{"compound": "FeF3·2H2O", "space_group": "C2/m", "method": "HSE06+D3", "theoretical smallest direct gap [eV]": 5.03, "calculated density [g/cm³]": 2.52}
{"compound": "NaLi2NbO4", "space_group": "P3121", "method": "HSE06", "theoretical smallest direct gap [eV]": 6.34, "calculated density [g/cm³]": 3.19, "energy above the convex hull of competing phases [meV atom⁻¹]": 31}